{"formula": "barium scandium iridium oxide (BaScIrO6)", "sg": "P312", "xc": "r2SCAN+rVV10", "volume [Å³ per atom]": 15.4}
{"formula": "Cu4In4SeS7", "sg": "Imm2", "xc": "PBEsol", "volume [Å³ per atom]": 21.2}
{"formula": "Sr-Ag compound SrAg4", "sg": "Fmmm", "xc": "r2SCAN", "volume [Å³ per atom]": 23.3}
{"formula": "RhRu6", "sg": "C2/m", "xc": "PBEsol", "volume [Å³ per atom]": 13.4}
{"formula": "BaGe7As6P6", "sg": "P-1", "xc": "PBEsol", "volume [Å³ per atom]": 22.4}
{"formula": "cadmium mercury telluride (CdHgTe2)", "sg": "I-42d", "xc": "PBEsol", "volume [Å³ per atom]": 34.3}
{"formula": "V11Ru", "sg": "Immm", "xc": "PET-MAD-S 1.6 (machine-learned potential)", "volume [Å³ per atom]": 13.4}
{"formula": "tin fluoride (SnF3)", "sg": "Fm-3m", "xc": "HSE06", "volume [Å³ per atom]": 20.9}